First-principles data

| Formula | Space group | Theory | Position of the strongest infrared absorption band [cm^-1] | Absolute infrared intensity of the most intense band [km/mol] | Total infrared absorption intensity [km/mol] | Maximum polar-mode LO frequency ω_LO [cm^-1] |
|---|---|---|---|---|---|---|
| ZnAu2O4 | I41/a | r²SCAN | 613 | 1011 | 2973 | 671 |
| BaGe2O5 | Cmce | r²SCAN | 335 | 571 | 5276 | 890 |